First-principles data

When the Ga(Al)–N(O) complex in alpha-aluminum(III) oxide (charge +2, spin 1/2, about C1 symmetry, nucleus: O with 3 Al at 1.87 to 2.06 Å and 1 Ga at 2.01 Å, 2.54 Å from the atom with the most spin) is calculated with r²SCAN on HSE06 geometries, the quadrupole coupling eQVzz/h of ¹⁷O is 2.19 MHz and the net spin on the atom (in its Voronoi cell) is 0.053 electrons. When the ligand transfer F* + SiCl2(CH3)2 → Cl* + SiFCl(CH3)2, which hands Cl to the added Zn atom (originally bonded to 5 F) on (110) surface of ZnF₂ with one extra ZnF₂ unit (1.65 nm² cell) is calculated with r²SCAN+rVV10 (remark: the product has a lower form), the length of the new Cl-Zn bond in the product is 2.09 Å. When W diffusing by the vacancy mechanism in trinickel silicide (Ni₃Si) (Pm3̄m) (on Ni's site, paired with a vacancy of Ni) is calculated with optB86b-vdW on r²SCAN geometries (remark: not checked against measurements), the solute-vacancy binding energy (positive if they attract) is 0.20 eV. We ran rev-vdW-DF2 on the reaction Ti(N(CH3)2)Cl2* → Ti(N(CH3)2)Cl* + Cl* on Si/Ti-terminated C54-TiSi2(131) (axes a < b < c) and found that its Ti-Cl distance in the transition state (breaking bond) is 3.93 Å, its magnitude of the transition state's imaginary frequency (rigid slab) is 45 cm-1, its net Bader charge on the adsorbate in the transition state is -0.29 e and its zero-point correction to the forward barrier is -0.02 eV.